When an O atom (bonded to 1 In and 3 Zn; 3.64 Å from the defect) at interstitial H (charge -1; as a hydroxyl; nearest metals Zn at 2.3 Å, Zn at 2.4 Å, Zn at 2.5 Å, In at 2.8 Å and Zn at 3.0 Å) in a-InZnO (In:Zn = 1:2) is calculated with r2SCAN (remark: such values missed their lab check; a learned potential made the glass; metals trap two of the electrons, and in HSE06 such forms are almost never as stable as charge +1), the oxygen-17 quadrupolar coupling C_Q is -2.33 MHz and the electric field gradient asymmetry parameter is 0.71.
We ran harmonic transition-state theory on r2SCAN+rVV10//rev-vdW-DF2 on RhCl₃* + Al* → RhCl₂* + AlCl* on the Al/Rh-terminated RhAl(110) surface (remark: the same calculation in rev-vdW-DF2 missed its lab check on barriers; no saddle was found on the path) and found that its log10 of the backward rate constant in site⁻¹ s⁻¹ at 300 °C and unit coverages is -2.1.
When polar orthorhombic (Pca21) ZrO2 with Ca on 3.12% of the cation sites, compensating vacancies on 1.56% of the O sites and uncompensated vacancies on 1.56% of the O sites (stress-free, one quasi-random Zr31CaO62 cell, uniform polarization reversal with oxygen crossing the cation planes, through Pbcm) is calculated with HSE06 on r2SCAN+rVV10 geometries (remark: not checked against measurements), the polarisation switching barrier is 162.0 meV per formula unit.
We ran r2SCAN on 3C-SiC (F-43m) at a substitutional P doping level of 4.5×10²⁰/cm³ (0.926% of C sites) (neutral dopants in a periodic supercell, undoped r2SCAN lattice parameters, without SOC) (remark: the same calculation in HSE06 missed its lab check) and found that its m*_opt (undoped host, rigid bands, same electron concentration) is 0.327 m₀ and its bare plasma frequency ω_p of the pristine host under rigid-band n-type doping to the same carrier density is 1.38 eV.
When an O atom (bonded to 3 Al at 1.86 to 1.91 Å; 2.4 Å from the defect's centre; 1.3 Å into the amorphous Al2O3 from the interface at the N face (000-1) of Al0.25Ga0.75N) at an O vacancy (charge +2; 3.2 Å into the amorphous Al2O3 from the interface at the N face (000-1) of Al0.25Ga0.75N) in a stack of Al₂O₃/Al₀.₂₅Ga₀.₇₅N(0001) is calculated with r2SCAN ΔSCF on HSE06 geometries (remark: atoms' shifts narrowly missed their lab check; one small model of the interface; the glass has partly ordered; includes a wider rearrangement of the stack; atoms move off their sites; not converged with the cell's size), the O 1s core-level shift with respect to the mean binding energy in the interior of a-Al₂O₃ without the defect is 1.01 eV.
We ran r2SCAN+rVV10 on an inhibitor layer of butylphosphonic acid (bound by BuPO3H2 → PC4H10O3* + ½ H2) on bare tungsten(110) (1.48 nm² supercell, coverage of 0.7 molecules/nm²) and found that its E_vac − E_F is 4.17 eV.
We ran LDA on wurtzite-type GaN with boron substituted on 16.7% of the cation sites (film orientation (0001), 0% biaxial strain, single quasi-random Ga₄₀B₈N₄₈ supercell, mono-domain) (remark: not checked against measurements) and found that its piezoelectric tensor component e31 is -0.28 C/m², its piezoelectric tensor component e15 is -0.26 C/m² and its effective thin-film piezoelectric coefficient e31,f is 0.17 C/m².
When the band of the bend of SiH bonded to C and two Si (mixed with the skeletal bend at C bonded to four Si; C-Si stretch of SiH bonded to C and two Cl; the higher in wavenumber of 2 such; one mode per cell) at the reacting site after the step SiH2Cl2(g) → SiHCl2* + H* (at the two atoms of one dimer (bare Si and bare C)) on bare Si(001) slab with the (2×1) reconstruction (slab model with a cell area of 2.4 nm²) is calculated with rev-vdW-DF2 (remark: the product may have lower forms), the ν̃_harm is 714 cm^-1.
We ran r2SCAN on r2SCAN+rVV10 geometries on a Cl atom (in ClW; bonded to W) of reacted WCl5 (split into ClW (on Mo) and 4 × Cl (on Mo)) on clean (110) surface of molybdenum (adsorbate coverage of 0.89 per nm²) (remark: other products may be lower; a charge-transfer final state, so the main line may lie higher) and found that its Bader atomic charge q(Cl) in the core-hole final state, hole charge counted is 0.01 e and its core-hole-induced increase in the adsorbate's Bader electron count (overestimates CT) is 0.92.
We ran PBEsol (partly with r2SCAN force constants) + T-matrix and Boltzmann transport on Mo on In's site in zinc-blende InP (F-43m) (charge +1, 2 unpaired electrons, no free-carrier scattering, 1e20 defects/cm³, 300 K, relaxation-time approximation) (remark: the same calculation in r2SCAN missed its lab check on dopants that give free carriers; the defect's scattering is probably a little low; leaves out scattering by the defect's spin or reorientation) and found that its frequency at which the cumulative κ_L reaches 50% of its total is 1.2 THz and its phonon mean-free-path threshold below which 50% of heat conduction occurs is 530 nm.
We ran r2SCAN-D4//PBE0-D3(BJ) on the gas-phase reaction Ir(iPr-amd)(CO)2 → Ir(iPr-amd)(CO) + CO (iPr-amd: N,N'-diisopropylacetamidinato) (remark: not checked against measurements) and found that its ΔH_diss(298 K) of the bond is 305.2 kJ mol⁻¹.
We ran r2SCAN+rVV10 on a free-standing (10-10) film of 4 cation layers cut from wurtzite (P63mc) AlN (bare) (remark: not checked against measurements) and found that its mean Bader charge of the cations in cation layer 1, counted inward from the surface and averaged over the two faces is 2.38 e and its mean Bader charge of the cations in cation layer 2, counted inward from the surface and averaged over the two faces is 2.41 e.
We ran scalar-relativistic r2SCAN on an isolated Be⁰–Cd⁰ atom pair (lowest electronic state found, positive when Cd carries the partial positive charge) and found that its μ(R = 0.125 Å) is -0.66 D, its μ(R = 0.15 Å) is -0.71 D, its μ(R = 0.2 Å) is -0.55 D, its μ(R = 0.25 Å) is -0.40 D, its μ(R = 0.3 Å) is -0.48 D and its μ(R = 0.35 Å) is -0.68 D.
When a Zn atom (bonded to 4 O; 3.91 Å from the defect) at an O vacancy holding one H (charge -1; as H on metal; the missing O was bonded to 1 In, 2 Ga and 1 Zn; nearest metals Ga at 1.3 Å, In at 1.7 Å, Zn at 2.7 Å, Ga at 3.1 Å and Zn at 3.3 Å) in amorphous In-Ga-Zn oxide (In:Ga:Zn = 2:1:3) is calculated with HSE06 on r2SCAN geometries (remark: such values missed their lab check; a learned potential made the glass; metals trap two of the electrons, and in HSE06 such forms are almost never as stable as charge +1), the ⁶⁷Zn quadrupole coupling C_Q (eQV_zz/h) is 38.8 MHz.
When the reaction NiCl₂* + Si* → NiCl* + SiCl* on Ni-terminated δ-Ni₂Si(100) (axes b < a < c) is calculated with harmonic transition-state theory on rev-vdW-DF2 (remark: this method missed its lab check on barriers; the surface itself rearranges; the saddle is only one stage's, and another may be higher; DFT didn't follow the whole path), the log10 k_fwd (s⁻¹ per site, unit coverages) at 200 °C is 10.1, the log10 k_fwd (s⁻¹ per site, unit coverages) at 300 °C is 10.5 and the log10 k_fwd (s⁻¹ per site, unit coverages) at 400 °C is 10.8.
We ran r2SCAN+rVV10 on the band of the rock of CH3 bonded to N (mixed with the umbrella of CH3 bonded to Si; the highest in wavenumber of 4 such; one mode per cell) at the reacting site before the step O-H* + O-SiMe2(NMe2)* → (O)2SiMe2* + HNMe2 (earlier: SiMe2(NMe2)2 binds at O-H and loses NMe2 as HNMe2) on amorphous SiO2 with 4.1 OH per nm² (1.5 nm² cell) (remark: one small patch, and a learned potential made the glass) and found that its weight of the assigned motion in the band is 39 %.
We ran HSE06 on interstitial C near the interface of SiO2 on the polar faces of 4H-SiC (2.2 Å into the amorphous SiO2 from interface 2, the C face, (000-1), of 4H-SiC against SiO2, bonded to 2 O + 1 Si at charge +2, bonded to 1 O + 2 Si at charge -2) (remark: one site in one model; shallow levels aren't counted; includes a wider rearrangement of the stack) and found that its lowest-formation-energy charge state with the Fermi level at the valence band edge of 4H-SiC is 2 e and its q(E_F = E_C), 4H-SiC is -1 e.
We ran RPBE//rev-vdW-DF2 on CpH adsorbed on Si-terminated MnP-type RhSi(011) (axes b < a < c) (remark: the same calculation in rev-vdW-DF2 missed its lab check) and found that its binding energy to the surface (negative if bound) is -0.64 eV and its formation energy relative to CH₄(g) and H₂(g) is 5.86 eV.
When the aqueous [Ni(C₇H₃NO₄)(H₂O)₃] complex (octahedral, triplet, ligand bound by 2 carboxyl O and 1 ring N; ligand, in any protonation state: dipicolinate) is calculated with ωB97M-V/SMD//B3LYP-D4 with 12 explicit outer waters, the summed IAO partial charge of the outer waters is 0.13 e.
We ran PBEsol on NiSc₃C₄ (Immm) (r2SCAN-relaxed structure, a < b < c) and found that its v_F (Fermi-surface average) is 3.67 ×10⁵ m/s.
When the point defect Si_Hf in zircon-type HfSiO₄ (charge -1, spin 1/2, about C1 symmetry, nucleus: O with 2 Si at 1.66 to 1.74 Å and 1 Hf at 2.29 Å, 1.74 Å from the atom with the most spin) is calculated with HSE06, the site-projected net spin of p character (PAW sphere) is 0.034 electrons.
When the Al adatom on Al/La-terminated C15 Al2La(111) (top atoms shifted to the lowest form found in the cut's own cell) is calculated with RPBE (remark: the same calculation in r2SCAN missed its lab check on pure metals' adatoms), the E_m is 1.07 eV and the activation energy Q for diffusion, formation plus migration, at exact stoichiometry and 300 °C is 1.48 eV.
When CH3C(O)CHCCH2 adsorbed on Al/Ir-terminated IrAl(110) is calculated with RPBE//rev-vdW-DF2 (remark: the same calculation in rev-vdW-DF2 missed its lab check), the binding energy to the surface (negative if bound) is -1.58 eV and the formation energy relative to CH₄(g), H₂O(g) and H₂(g) is 6.18 eV.
When a (110) SrTiO₃/BaZrO₃ perovskite SL (2 and 2 cation planes in turn, stress-free, space group P2, pseudocubic axes a ≤ b, single domain at 0 K and fixed strain) is calculated with PBEsol (remark: the same calculation in r2SCAN+rVV10 missed its lab check; the cell is polar, so this may be a frozen ferroelectric's response; omits the quantum motion that keeps real SrTiO3 non-polar), the average total (electronic + ionic) dielectric constant is 72.9, the static permittivity ε_⊥ perpendicular to the layers is 67.0, the static dielectric constant along a is 88.1, the static permittivity in the b direction is 95.1 and the static permittivity ε_c is 35.6.